Task: estimate the MACE-MPA-0+D3(BJ) (machine-learned potential) result for double perovskite FeCrLa2O6 in No. 148 (-3% uniaxial strain along [1-100]).
Answer: volume 12 Å³/atom

Task: estimate the DFT (LDA) result for Sc2Ge3Te6 in R3m.
Answer: volume 27 Å³/atom

Task: estimate the AM05 result for Ag2CuAl in P4/mmm (at 16 GPa).
Answer: volume 14 Å³/atom

Task: estimate the DFT-PBEsol result for BAlNSb in No. 26.
Answer: volume 17 Å³/atom